{"formula": "diamond (carbon)", "case": "substitutional Pd (PdC), charge 0, spin 1, about C3v symmetry, nucleus: C with 4 C at 1.52 to 1.55 Å, 3.93 Å from the atom with the most spin, mean of 6 alike", "xc": "HSE", "isotropic ¹³C hyperfine coupling a [MHz]": 18.0, "axial ¹³C hyperfine coupling b (A∥ = a + 2b) [MHz]": 1.91, "net spin on the atom (in its Voronoi cell) [electrons]": 0.031, "net s spin on the atom (in its PAW sphere) [electrons]": 0.005, "net p spin on the atom (in its PAW sphere) [electrons]": 0.018}
{"formula": "4H-SiC", "sg": "P63mc", "case": "Cl on C's site next to N on C's site, 4H polytype, charge +1, spin 1/2, on the hexagonal site of C and the hexagonal site of C, about C1 symmetry, nucleus: C with 4 Si at 1.87 to 1.89 Å, 4.36 Å from the atom with the most spin", "xc": "DD-PBE0 on HSE06 geometries", "isotropic ¹³C hyperfine coupling a [MHz]": 21.0, "axial ¹³C hyperfine coupling b (A∥ = a + 2b) [MHz]": 1.18, "net spin on the atom (in its Voronoi cell) [electrons]": 0.013}